Simulation summary

When RbScGeCl6 (P312) (-2.25% biaxial strain in the (10-10) plane) is calculated with HSE (remark: without LO-TO splitting), the highest zone-center phonon frequency is 306 cm-1. When RbLi2InBr5Cl (P1) is calculated with DD-r2SCANH, the calculated smallest direct gap is 5.989 eV. When L12 AuCu3 (Pm-3m) is calculated with GGA-PBEsol (remark: without LO-TO splitting), the highest zone-center phonon frequency is 223 cm-1. When Be2Si2P3Bi (C2) is calculated with N12, the calculated band gap is 0.32 eV.